First-principles data

Formula & Symmetry & System & Theory & Remark & Result \\
\hline
tetragonal BaPd2Au4(101) surface & I4/mmm, #139 & film thickness 12.9 Å & r2SCAN meta-GGA & doubtful & DOS within ~0.2 eV of EF 0.332 states/eV per atom \\
hexagonal UCuGa(10-10) surface & P6_3/mmc, #194 & film thickness 11.9 Å & PBEsol+SOC & - & DOS within ~0.2 eV of EF 1.666 states/eV per atom; largest on-site spin moment 2.094 μB; largest absolute orbital contribution to an atom's magnetic moment 1.018 μB \\
orthorhombic Ba2IrO3(100) surface & Immm, #71 & film thickness 7.7 Å & r²SCAN+rVV10 & - & DOS within ~0.2 eV of EF 0.782 states/eV per atom \\
tetragonal Y2Pt2Sn & P4/mbm, #127 & - & DFT-LDA & - & DOS within ~0.2 eV of EF 0.508 states/eV per atom \\